Computed values

When Nb2P2SeS in No. 5 is calculated with PBEsol, the mixing enthalpy with respect to Immm NbPSe and Immm NbPS is 15.68 meV atom⁻¹.